Calculated properties

ωB97X-D3(BJ) predicts that the product complex of the gas-phase ligand exchange Co(tmeda)Cl2 + Zn(C2H5)2 → Co(tmeda)(C2H5)Cl + Zn(C2H5)Cl (quartet; tmeda: tetramethylethylenediamine) has a r_Co–Cl (bond cleaved in the reaction) of 3.21 Å, a Mayer bond order (MBO) of the Co–Cl bond cleaved during the reaction of 0.07, a r_Zn–C (bond cleaved in the reaction) of 2.96 Å, a Mayer bond order (MBO) of the Zn–C bond cleaved during the reaction of 0.06, a r_Co–C (bond formed during the reaction) of 2.01 Å and a Co-C Mayer bond order (bond formed by the reaction) of 0.94. ωB97X-D3(BJ) gives a reaction intermediate along the gas-phase insertion pathway from CoCl₂ and SiF₂ to Co(SiClF₂)Cl (quartet, with both the old and the new bonds) a r_Co–Cl (bond cleaved in the reaction) of 2.41 Å, a Mayer bond order (MBO) of the Co–Cl bond cleaved during the reaction of 0.47, a r_Co–Si (bond formed during the reaction) of 2.32 Å, a Co-Si Mayer bond order (bond formed by the reaction) of 0.85, a r_Si–Cl (bond formed during the reaction) of 2.22 Å and a Si-Cl Mayer bond order (bond formed by the reaction) of 0.77. ωB97X-D3(BJ) gives the transition state of the gas-phase ligand exchange CoCl2 + Al(N(CH3)2)3 → Co(N(CH3)2)Cl + Al(N(CH3)2)2Cl (quartet path) a length of the Co-Cl bond being cleaved of 2.16 Å, a Mayer bond order for the Co-Cl bond being cleaved of 0.93, a length of the Al-N bond being cleaved of 1.87 Å, a Mayer bond order for the Al-N bond being cleaved of 0.75, a length of the forming Co–N bond of 2.07 Å and a Mayer bond order of the developing cobalt–nitrogen bond of 0.49.